We ran PBEsol + transition-state theory with r2SCAN vibrations on Cu2Al3 (space group P-3m1) (stoichiometric crystal) (remark: the same calculation in r2SCAN missed its lab check on diffusion in compounds; a lower path may exist) and found that its local Arrhenius slope −k_B ∂ln D/∂(1/T) at 300 °C for net-transport, non-tracer D of Cu along c is 1.39 eV, its lg D of Cu parallel to c at 100 °C, mass-transport diffusivity rather than tracer diffusivity, D in cm² s⁻¹ is -20.4, its lg D of Cu parallel to c at 300 °C, mass-transport diffusivity rather than tracer diffusivity, D in cm² s⁻¹ is -13.8 and its lg D of Cu parallel to c at 400 °C, mass-transport diffusivity rather than tracer diffusivity, D in cm² s⁻¹ is -12.0.
When the recoil ejection of H from the surface of H-Si(100)(2×1) with one Si-H bond on each dimer atom (kick 25° from the outward normal at a random open azimuth to the H atom, which has 1 H-Si bond to the surface and is outermost, 1.18 nm² cell at 0 K) is calculated with HSE06 on r2SCAN geometries (remark: the same calculation in r2SCAN missed its lab check on differences between elements' cohesive energies), the single-point removal energy of neutral H with no geometry optimization is 3.49 eV.
We ran transition-state theory on ωB97M-V//r2SCAN+rVV10 on the reaction Mo(CO)6 → MoC6O6(NH2)* (in which the surface's Si-N bond parts, with what it took from the surface in brackets) at a full inhibitor layer of hexafluoroacetylacetone (enol) (bound by Hhfac + NH2* → C5HO2F6* + NH3; 1.7 per nm²) on amorphous Si3N4 film surface with NH2 and NH site densities of 4.3 and 4.3 nm⁻², respectively (in-plane cell area 1.16 nm², pressure of the gas 10 Pa) (remark: not checked against measurements; its edge-sharing tetrahedra may be unusually reactive; one patch of a glass that a learned potential made; the product can fall back, so it assumes a further step that takes 1 s; the slab has a lower form; with estimated vibrations) and found that its log10 of the net rate per site in s⁻¹ at 150 °C, ignoring competing reactions is -18.2, its log10 of the net rate per site in s⁻¹ at 250 °C, ignoring competing reactions is -14.9 and its log10 of the net rate per site in s⁻¹ at 350 °C, ignoring competing reactions is -14.1.
We ran HSE06 on r2SCAN geometries on an O atom (bonded to 2 In, 1 Ga and 1 Zn at 1.91 to 2.35 Å) in non-crystalline InGaZnO4 formed by cooling at 3 kelvin per picosecond (quenched structure 8, no defects) (remark: such values missed their lab check; a learned potential made the glass) and found that its ¹⁷O NMR quadrupolar coupling parameter C_Q is -3.01 MHz.
We ran PBEsol on r2SCAN geometries on slip along [010] on the (101) plane of TiGe2 (titanium digermanide) (space group Fddd, no. 70) (slip between adjacent atomic layers 1.03 Å apart, cell setting with b < a < c) (remark: not checked against measurements) and found that its unstable stacking fault energy γ_usf with relaxation only normal to the slip plane is 2282 mJ/m².
When Si_C near the 4H-SiC(11-20)/SiO2 interface (0.3 Å into the 4H-SiC from interface 2, at a site bonded to 1 O + 3 Si, Fermi level at the VBM of 4H-SiC, against Si and graphite) is calculated with DFT (r2SCAN) (remark: one site in one model; includes a wider rearrangement of the stack; not checked against measurements), the defect formation energy E_f for q = -2 is 7.09 eV.
When one Ar atom in TiO2 in the amorphous state (diffusion bottleneck of a single cell, in an Ti5O5 ring, centered 1.62 Å from the closest atom of the guest-free glass, closest contact d(Ar–O) = 2.44 Å) is calculated with r2SCAN on r2SCAN+rVV10 geometries (remark: not checked against measurements; a learned potential made the glass; bonds of the glass change), the permeation barrier (highest point on the lowest-barrier path through the glass, relative to the free gas) is 3.95 eV and the migration energy E_m (deepest site to the peak of the lowest-barrier path across the glass) is 3.25 eV.
When an In atom (bonded to 5 O; to 6 O without the defect; 2.22 Å from the defect) at an O vacancy (charge +2; the missing O was bonded to 1 In, 1 Ga and 1 Zn; nearest metals In at 2.2 Å, Zn at 2.3 Å, Ga at 2.8 Å, Zn at 3.1 Å and Zn at 3.4 Å) in non-crystalline In–Ga–Zn oxide with [In]:[Ga]:[Zn] = 1:1:4 is calculated with DFT (r2SCAN) (remark: such values missed their lab check, which had only other elements; a learned potential made the glass), the ¹¹⁵In NQCC (C_Q) is 309 MHz and the EFG asymmetry parameter η is 0.29.
We ran DFT (r2SCAN) on Pt on Ga's site in β-Ga2O3 (space group C2/m) (on the Ga site with 6 O neighbours at a mean 2.00 Å, net spin 1 μB at charge 0 and 0 μB at charge -1) (remark: one charge would lose its carrier to a band; the host also self-traps holes; such energies were too low in their lab check) and found that its vertical PL energy, valence band hole captured by the defect at q = -1 is 1.90 eV.
When the gas-phase reaction InEt2(hmds) + HF → InEtF(hmds) + C2H6 (hmds: bis(trimethylsilyl)amido) is calculated with PBE0-D3(BJ), the transition-state imaginary wavenumber (magnitude) is 854 cm^-1, the internuclear distance of the partially broken F-H bond in the activated complex is 1.114 Å, the internuclear distance of the partially broken In-C bond in the activated complex is 2.362 Å, the transition-state C-H bond length (bond being formed) is 1.471 Å and the transition-state In-F bond length (bond being formed) is 2.301 Å.
We ran DFT (r2SCAN) on Mg substituting for Al (MgAl) in Al7BN8 (space group Cm, no. 8) (atomically ordered alloy, substitution at the 4b Wyckoff site, 4 neighbouring N atoms, average site–N distance 1.90 Å) and found that its unpaired electron number in the q = +2 state is 1 and its Mg local moment for q = +2 (PAW sphere) is 0.01 μ_B.
When gaseous TiF2(NMe2)2 (name: bis(dimethylamido)difluorotitanium) is calculated with B2GP-PLYP-D3(BJ)//ωB97X-D3(BJ) (remark: not checked against measurements), the vertical ionization energy is 8.44 eV, the AEA is 0.60 eV and the vertical detachment energy of the anion is 1.14 eV.
When a short-circuited NbN(111)/ZnO(0001)/NbN(111) capacitor with a wurtzite film and Nb-terminated electrodes (8 cation layers thick, rock-salt NbN strained to match the film, single domain) is calculated with RPBE on r2SCAN+rVV10 geometries (remark: the same calculation in r2SCAN+rVV10 missed its lab check; an interface reacted; carriers spilled into the film in r2SCAN+rVV10, so barriers and fields reflect a pinned band edge, not the interface; includes any change in the interface's bonding), the electron barrier with polarization pointing away from the electrode minus that with it pointing toward the electrode is -0.82 eV.
We ran r2SCAN+rVV10 on BCl3 adsorption on Ge(100)-2×1 with a single H on each atom of every dimer (molecular adsorption, coverage 0.78 nm⁻²) and found that its length of the shortest adsorbate-to-surface B-H bond is 1.44 Å and its largest change in d(B–Cl) from the free to the adsorbed molecule is 0.068 Å.
When bond cleavage in gaseous ZnH(CF3)⁻ yielding Zn(CF3)⁻ and a neutral H atom is calculated with ωB97M-V//ωB97X-D3(BJ) (remark: not checked against measurements), the reaction energy for dissociation at 0 K is 1.88 eV.
When the reaction Si(nPr)Cl3 → Si(nPr)Cl2* + Cl* (Si(nPr)Cl3 = trichloro(propyl)silane) on bare Cu(111) (0.88 nm² cell, gas at 10 Pa) is calculated with transition-state theory on rev-vdW-DF2//r2SCAN+rVV10 (remark: this method missed its lab check on sticking probabilities), the Arrhenius activation energy of the reaction from the adsorbed state at 250 °C is 0.88 eV, the log10 of the rate constant from the adsorbed state in s⁻¹ at 250 °C is 3.9, the lg(k_rev/s⁻¹), T = 250 °C is -1.2 and the log10(r_fwd / s⁻¹) per site at 250 °C, reverse reaction neglected is -4.3.
When the reaction BH2* → BH* + H* (decomposition of an adsorbed fragment; the group's H moves to a surface C atom that is two bonds from its site) at two neighbouring atoms of a step's edge (C-BH2 and bare C) on bilayer-stepped 4H-SiC(0001), otherwise H-saturated (2.62 nm² supercell) is calculated with HSE06-D3(BJ)//r2SCAN+rVV10 (remark: r2SCAN+rVV10 missed its lab check on barriers; other bonds change too), the reverse reaction barrier is 1.51 eV.
We ran RPBE at r2SCAN's lattice on F on O's site next to interstitial H in HfZrO4 (space group Pc) (polar orthorhombic phase, Hf and Zr in alternate (001) planes, charge -2, at a 3-fold site of O, C1 symmetry, local vibrational mode: the 2nd highest of 3) and found that its harmonic frequency calculated in the 96-atom host supercell with one k-point is 1284 cm^-1.
We ran r2SCAN+rVV10 on the reaction Cl* + GeH4 → H* + GeH3Cl on Si0.5Ge0.5(100)-2×1 surface with one chlorine atom bonded to each end of every dimer (surface cell area 1.22 nm²) (remark: this method missed its lab check on barriers; one random arrangement of the alloy) and found that its energy barrier with respect to the adsorbed state is 1.40 eV and its ΔE‡ relative to the separated reactants is 1.26 eV.
When a two-atom system of uncharged H and Fe in free space (lowest-energy state found, with respect to the isolated atoms) is calculated with scalar-relativistic PBE0 (remark: not checked against measurements), the interaction potential at an internuclear distance of 0.25 Å is 394.0 eV, the interaction potential at an internuclear distance of 0.3 Å is 259.0 eV, the interaction potential at an internuclear distance of 0.35 Å is 174.6 eV, the interaction potential at an internuclear distance of 0.4 Å is 120.6 eV, the interaction potential at an internuclear distance of 0.45 Å is 85.15 eV and the interaction potential at an internuclear distance of 0.5 Å is 61.39 eV.
When Al (space group Fm-3m) (in shear on (110) along [1-10], other stresses relaxed) is calculated with DFT (r2SCAN) (remark: past the first instability in r2SCAN), the lowest phonon frequency on a small supercell's q-grid at shear strain γ = 20% (zone-center acoustic modes omitted, negative for an unstable mode) is -0.80 THz.
When cubic rhenium trioxide (cell and coordinates from the r²SCAN meta-GGA) is calculated with DFT (r2SCAN), the ballistic conductance per unit area across the (001) plane is 0.495 ×10¹⁵ S/m², the ballistic conductance per unit area across the (110) plane is 0.588 ×10¹⁵ S/m² and the ballistic conductance per unit area across the (111) plane is 0.618 ×10¹⁵ S/m².
We ran harmonic transition-state theory on r2SCAN+rVV10//rev-vdW-DF2 on the reaction Ni(acac)* → Ni* + acac* on Ni/Si-terminated NiSi(111) (acac: acetylacetonate) (remark: the same calculation in rev-vdW-DF2 missed its lab check on barriers; the barrier may be far too high, as the path may not begin at the reactant's lowest pose) and found that its log10 of the forward rate coefficient in s⁻¹ at 200 °C is 3.5, its log10 of the forward rate coefficient in s⁻¹ at 300 °C is 5.3, its log10 of the forward rate coefficient in s⁻¹ at 400 °C is 6.6 and its log10 k_b (s⁻¹ per site, unit coverages) at 300 °C is 2.5.
We ran TASK on r2SCAN geometries on O-site-doped ZnO (P63mc, [F]/([F]+[O]) = 6.25%, N_F = 2.6×10²¹ cm⁻³) (periodically doped with neutral impurities, r2SCAN cell parameters from before doping, excluding SOC) (remark: not checked against measurements) and found that its ΔE_VBM (doped minus undoped, host cores aligned) is -0.010 eV, its spectral weight retained by the valence band edge is 83 %, its F character of the VBM is 0.1 %, its ΔE_CBM (doped minus undoped, host cores aligned) is -0.268 eV, its spectral weight retained by the conduction band edge is 98 % and its proportion of the CBM wavefunction residing on F is 1.6 %.
When Pca21-phase HfO2 in which Si fills adjacent cation planes normal to b in turn, on 6.25% of the cation sites (no applied stress or strain, modeled with a Hf30Si2O64 cell) is calculated with DFT-LDA (remark: not checked against measurements; uncertain, as one strain is very soft), the K_VRH is 223 GPa and the shear modulus (Voigt–Reuss–Hill average) is 100 GPa.
We ran DFT (r2SCAN) on H at an interstitial site (H_i) in fluorite-type cobalt disilicide (space group Fm-3m, no. 225) (in the lowest-energy configuration along its migration path) (remark: not checked against measurements) and found that its lowest eigenvalue of the elastic dipole tensor (positive for lattice expansion) is 0.2 eV, its second-largest principal component of the elastic dipole tensor (positive if the defect expands the lattice) is 4.3 eV and its highest principal component of the elastic dipole tensor, P_max (positive for expansion of the host) is 4.3 eV.
We ran r2SCAN + SOC + Boltzmann transport with a constant mean free path on orthorhombic YPdAl (r2SCAN-relaxed structure, b < a < c) (remark: the same calculation in r2SCAN missed its lab check; a component's sign depends on the scattering that is assumed) and found that its ordinary Hall coefficient R_0 at 295 K in a weak field parallel to a (negative for electron-like carriers) is -1.89 ×10⁻¹⁰ m³/C, its low-field Hall coefficient R_0 for H ∥ b at T = 295 K is -6.29 ×10⁻¹⁰ m³/C, its normal Hall coefficient at 295 K in a weak magnetic field parallel to c (negative for n-type conduction) is 3.43 ×10⁻¹⁰ m³/C and its 295 K ordinary Hall coeff. (low field, avg. over directions, − for electrons, + for holes) is -1.58 ×10⁻¹⁰ m³/C.
We ran r2SCAN + Landauer transport on the fcc Cu(111)/NaCl-type TiC(001) (4 atomic layers)/fcc Cu(111) stack (bottom-up layer order, 5:3:5 surface meshes in the common cell, largest strain 1.8%, in-plane misorientation of close-packed rows 14° between layers 1 and 2 and 14° between layers 2 and 3, crystal axes of the two leads aligned) (remark: this method missed its lab check on sharp joins of pure metals; an idealized interface) and found that its resistance-area product is 8.37 fΩ m², its mean electron reflection probability is 90.3 % and its areal Landauer conductance is 0.1079 ×10¹⁵ S/m².
We ran r2SCAN-D4//PBE0-D3(BJ) on the gas-phase reaction BiH2Et → BiH2 + Et (remark: not checked against measurements) and found that its ΔH_diss(298 K) of the bond is 170.1 kJ mol⁻¹.
We ran DFT (r2SCAN) on Sr-substituted Pbca ZrO2 (antipolar orthorhombic), Sr/(all cations) = 3.12%, compensating O vacancy site fraction = 1.56% (in-plane cell vectors of the polar phase's (111) plane scaled by -1% biaxial strain, own orientation of lowest energy, one special quasi-random Zr31SrO63 cell) (remark: not checked against measurements) and found that its pseudocubic short-axis length is 5.044 Å, its length of the middle pseudocubic axis is 5.109 Å and its longest pseudocubic lattice parameter is 5.267 Å.
We ran DFT (r2SCAN) on F on O's site in amorphous In-Ga-Zn oxide (In:Ga:Zn = 1:2:1) (at an O site originally bonded to Ga at 1.84 Å, Zn at 1.92 Å, In at 2.10 Å) (remark: a learned potential made the glass; not checked against measurements; one site in one model) and found that its reaction energy for filling the oxygen vacancy with ½F2 (charge state 0 → +1, Fermi level at the CBM, negative if favorable) is -4.82 eV and its reaction energy for filling the oxygen vacancy with ½F2 (charge state +2 → +1, Fermi level at the CBM, negative if favorable) is -4.54 eV.
We ran hybrid DFT (HSE06) on Co substituting for Zr (CoZr) in baddeleyite (zirconium dioxide) (most stable configuration of each charge state) (remark: the supercell may bias an open shell's anisotropy; not checked against measurements) and found that its hydrostatic strain-induced shift in formation energy for charge state q = -2 at ΔV/V = -1.5%, with E_F at the valence band maximum is 37 meV, its hydrostatic strain-induced shift in formation energy for charge state q = -2 at ΔV/V = +1.5%, with E_F at the valence band maximum is -8 meV, its formation energy at -2% (001) biaxial strain relative to the unstrained crystal, charge state -2, Fermi level at the valence band maximum is 194 meV, its formation energy at +2% (001) biaxial strain relative to the unstrained crystal, charge state -2, Fermi level at the valence band maximum is -143 meV, its strain-induced shift in formation energy for charge state q = -2 with E_F at the valence band maximum, uniaxial stress along [100], ε = -1% is 80 meV and its strain-induced shift in formation energy for charge state q = -2 with E_F at the valence band maximum, uniaxial stress along [100], ε = +1% is -78 meV.